First-principles data

| Crystal | Symmetry | Theory | Smallest eigenvalue of the plasma frequency tensor [eV] | Ratio of the second-largest to the largest principal plasma energy | Flat-surface solar absorptance [%] | Daylight transmittance at a film thickness of 200 nm [%] | Plasmonic quality factor −ε_1/ε_2 at 555 nm | Reflectance (555 nm) [%] |
|---|---|---|---|---|---|---|---|---|
| Nd7ThB48 | Pm-3m | r2SCAN | 5.38 | 1 | 41 | 7 | 0.00 | 11 |